DFT results

Task: estimate the rev-vdW-DF2 result for the band of the symmetric C-H stretch of CH3 bonded to N (5 modes per cell) at the reacting site after the step Zr-O-H* + Hf(NMe2)4 → Zr-O-Hf(NMe2)3* + HNMe2 (earlier: ZrCl4 binds at O-H and loses Cl as HCl, then H2O replaces the grafted group's Cl with OH, releasing HCl (three times)) on α-cristobalite SiO2(101) with 4.9 single silanols per nm² (1.6 nm² cell) (remark: not checked against measurements; the product may have lower forms).
Answer: infrared intensity I<sub>⊥</sub> (per cell, field perpendicular to the surface plane) 180 km/mol

Task: estimate the r²SCAN+rVV10 result for ZrO<sub>2</sub> with the monoclinic P21/c structure, Sc acceptors on 12.5% of the cation sublattice, O-site vacancies (3.12%) providing charge compensation (ε<sub>xx</sub> = ε<sub>yy</sub> = 0% referred to the polar phase's (001) plane, this phase's own lowest-energy orientation, one SQS realization, Zr<sub>28</sub>Sc<sub>4</sub>O<sub>62</sub>).
Answer: mean net Bader charge of Sc 2.11 e, mean net Bader charge of Zr 2.67 e and mean net Bader charge of O -1.34 e

Task: estimate the harmonic transition-state theory on rev-vdW-DF2 result for the reaction SiH* → H* + Si* on Si-terminated Mo3Si(110) precovered with 4.4 Cl per nm² (surface cell area 1.35 nm²) (remark: this method missed its lab check on clean surfaces' barriers).
Answer: log10 of the forward rate constant in s⁻¹ at 200 °C 9.1, log10 of the forward rate constant in s⁻¹ at 300 °C 9.9, log10 of the forward rate constant in s⁻¹ at 400 °C 10.4 and lg(k<sub>rev</sub>/s⁻¹) at 300 °C, site-normalised, unit coverages 11.4

Q: What does r²SCAN ΔSCF on r²SCAN+rVV10 geometries give for an O atom (in a molecule with no bond to the surface; bonded to H and C; donating an H bond to O) of intact adsorbed EtCOOH on Si(100)-(2×1), with one OH and one H on each dimer, and every OH on the same side of the row (coverage 0.85 per nm²) (remark: not checked against measurements; the surface is metastable, as it has a lower form; at best metastable, as a reacted form is lower)?
A: The core-level O 1s binding-energy shift (relative to O bonded to H and C in gaseous EtCOOH) is -1.94 eV, the initial-state part of the O 1s shift (relative to O bonded to H and C in gaseous EtCOOH) is -0.18 eV and the final-state (screening) part of the O 1s shift (relative to O bonded to H and C in gaseous EtCOOH) is -1.76 eV.